Computed values

Within r2SCAN+rVV10, Br6 K4 Sr1 in R-3c is found to have a volume per atom of 34.8 Å³/atom.

The 189Os Mössbauer parameters of Li1 Os1 Si1 V1 in F-43m was studied in r²SCAN, where its osmium isomer shift δIS (rel. to Ir-189 source) equals -0.86 mm/s and its eQV_zz(Os) equals 0.00 mm/s.

Ga2 Ge1 N4 Zn1 in I-42m was studied in r²SCAN, where its first-neighbor distance r(Ge–N) equals 1.86 Å, its first-neighbor distance r(Ga–N) equals 1.95 Å and its first-neighbor distance r(Zn–N) equals 2.03 Å.

Within r2SCAN+rVV10, Ba2AlSbAs in P21/m is found to have an avg. Im ε_inter for λ from 800 to 2500 nm of 5.6.